DFT results

PBEsol gives the (112̄0) surface plane of MgYNi₂Ga₂ [P3̄m1] (6.2-Å-thick slab) a D(E) averaged from about 0.2 eV below to about 0.2 eV above E_F of 0.617 states/eV per atom.
HSE06 predicts that SrCuBi [P-6m2] has a D(E) averaged from about 0.2 eV below to about 0.2 eV above E_F of 0.133 states/eV per atom.
vdW-DF-cx predicts that a (100) film of ScAu₈Ag₂ (around 14 Å in thickness, indices relative to the ordered structure's axes, outermost Ag exchanged for Cu) (remark: doubtful) has a D(E) averaged from about 0.2 eV below to about 0.2 eV above E_F of 0.282 states/eV per atom.
HSE06 gives the (100) surface plane of Sc₅BiSe₄ [Immm] (7.8-Å-thick slab) a D(E) averaged from about 0.2 eV below to about 0.2 eV above E_F of 0.362 states/eV per atom.
HISS gives the (100) surface plane of CoPd₃Ni₄ [I4/mmm] (5.5-Å-thick slab) (remark: doubtful: the cells may be in different spin or electronic states, so their differences needn't come from the stated change) a D(E) averaged from about 0.2 eV below to about 0.2 eV above E_F of 0.213 states/eV per atom, a spin polarization around the Fermi energy of -8.30 % and a highest spin moment of any atom of 2.476 μ_B.
HSE06 gives a (010) film of AuAg₄Sn (~9 Å thick, indexed on the ordered crystal's axes) a D(E) averaged from about 0.2 eV below to about 0.2 eV above E_F of 0.287 states/eV per atom.
HSE06 gives a sheet of Sn3CuO4 [Amm2] (1 layer) a D(E) averaged from about 0.2 eV below to about 0.2 eV above E_F of 0.068 states/eV per atom.
r2SCAN+D3(BJ) predicts that the (101̄0) surface plane of Ag₅Cu₄ [P31m] (4.1-Å-thick slab) (remark: doubtful) has a D(E) averaged from about 0.2 eV below to about 0.2 eV above E_F of 0.364 states/eV per atom.
PBEsol predicts that the (112̄0) surface plane of Ta₂CN [P6̄m2] (6.0-Å-thick slab) has a D(E) averaged from about 0.2 eV below to about 0.2 eV above E_F of 0.648 states/eV per atom.
r²SCAN gives the (101) surface plane of CaRuP [P4/nmm] (10.4-Å-thick slab) a D(E) averaged from about 0.2 eV below to about 0.2 eV above E_F of 0.668 states/eV per atom.
r²SCAN predicts that the (101) surface of Ta3Mo [P4/nmm] (9.4 Å film) has a D(E) averaged from about 0.2 eV below to about 0.2 eV above E_F of 0.893 states/eV per atom.
r2SCAN+rVV10 gives BaAu2BiSb [P4/nmm] a D(E) averaged from about 0.2 eV below to about 0.2 eV above E_F of 0.395 states/eV per atom.
HSEsol predicts that Pd₂PtGe₂ [Cmc2₁] has a D(E) averaged from about 0.2 eV below to about 0.2 eV above E_F of 0.261 states/eV per atom.
PBEsol predicts that the (101̄0) surface plane of Ca₂Au₃Zn₆ [P6̄2m] (6.6-Å-thick slab) (remark: doubtful) has a D(E) averaged from about 0.2 eV below to about 0.2 eV above E_F of 0.414 states/eV per atom.
HSE06 gives the (100) surface plane of La₃Fe₂N₃P₂ [I4/mmm] (3.8-Å-thick slab) a D(E) averaged from about 0.2 eV below to about 0.2 eV above E_F of 0.106 states/eV per atom, a spin polarization around the Fermi energy of -11.65 % and a highest spin moment of any atom of 2.881 μ_B.
r²SCAN predicts that Hf₂Zn₂Ga [P4/mbm] has a D(E) averaged from about 0.2 eV below to about 0.2 eV above E_F of 0.407 states/eV per atom.